DFT results

TiN2O2F6 (P-3m1) was studied in HSE06 hybrid DFT, where its calculated E_g (direct) equals 4.69 eV.
Within HSE06 hybrid DFT, CaHf6TiCo6PtSb7As (R3m) is found to have a calculated E_g (direct) of 1.44 eV.
Within HSE06 hybrid DFT, Al4Ge3O12 (Pnma) is found to have a calculated E_g (direct) of 5.61 eV and a density of 3.95 g/cm^3.
Within HSE06 hybrid DFT, NaMgScTeSe2 (R3m) is found to have a calculated E_g (direct) of 2.31 eV.